clean (001) face of TiSi₂ in the C54 structure, C atom (in CH3O; bonded to 3 H and O) of reacted SiMe3(OMe) (split into C3H9Si (on Si and Ti) and CH3O (on Ti)), adsorption density 0.64 nm⁻² by PBEsol ΔSCF on r2SCAN+rVV10 geometries (remark: not checked against measurements; the thin slab distorts; the surface is metastable, as it has a lower form; other products may be lower) -> core-level C 1s binding-energy shift (relative to C bonded to 3 H and O in gaseous SiMe3(OMe), after adding the adsorbate-free surface's work function) -1.70 eV
HCHO* → HCO* + H* on Rh(111) precovered with 11.9 F/nm², surface cell area 1.01 nm² by harmonic transition-state theory on r2SCAN+rVV10//rev-vdW-DF2 (remark: the same calculation in rev-vdW-DF2 missed its lab check on clean surfaces' barriers; the barrier may be too high, as the path starts above the reactants' lowest state; any barrier to entering the layer is left out; only an estimate, as no saddle converged; the slab's lower magnetic state isn't used) -> log10 of the reactive sticking coefficient at 300 °C, neglecting site blocking by the layer -1.8
MeOH adsorbed on zinc-blende ZnS(110), with one H2S for each top Zn, a third of them split into SH and H, coverage 0.82 per nm², intact by RPBE-D3//r2SCAN+rVV10 (remark: not checked against measurements; the surface is metastable, as it has a lower form) -> binding energy to the surface (negative if bound) -0.50 eV
clean c-TaN(100) with a distorted structure, Cl atom (bonded to Si, and to Ta of the surface; one of 2 alike) of intact adsorbed SiH2Cl2, adsorption density 0.65 nm⁻² by PBEsol ΔSCF on r2SCAN+rVV10 geometries (remark: its lab check passed, but had no case like this; the thin slab distorts; the surface is metastable, as it has a lower form; the slab is probably too thin, so it may be 0.4 eV off; at best metastable, as a reacted form is lower) -> Cl 2p3/2 binding energy (referenced to the Fermi level, calibrated to one measured line) 199.76 eV
diffusion of the interstitial C along the Σ3 (112)[1-10] symmetric tilt grain boundary in L12 Al3Sc by r2SCAN (remark: not checked against measurements) -> migration barrier along [11̄0] 1.34 eV, migration barrier along [111̄] 2.05 eV, minimum migration barrier over directions, relative to the bulk value -0.63 eV, migration barrier in the easiest direction minus the bulk's, plus the segregation energy -1.42 eV
anatase TiO2, (112) film at 0% biaxial strain, space group I41/amd, the ideal anatase cell's axes a ≤ b by r2SCAN+rVV10 (remark: this method missed its lab check; r2SCAN+rVV10 missed a lab check of how strain shifts anatase's soft mode) -> fraction of the a-axis ionic permittivity due to the soft mode 0.82, soft-mode share of the b-axis lattice permittivity 0.82
elemental silicon, defect pair of Ga on a lattice site and S on a lattice site, total magnetization (μB): 0 for q = +1, 1 for q = 0 by HISS (remark: this method missed its lab check) -> charge-state transition level (+1/0) referenced to the VBM 1.26 eV, donor ionization energy (+1/0) 0.16 eV
the reaction CH3CH(CH3)OH* → CH3CH(CH3)O* + H* on Mo(110) precovered with 4.5 N(CH3)2 per nm², 1.12 nm² cell by RPBE//rev-vdW-DF2 (remark: the layer rearranges into a higher form than its reference, and a lower one may exist; it binds differently on the clean surface) -> ΔEa,app (covered − clean), with gas-phase reference states 1.58 eV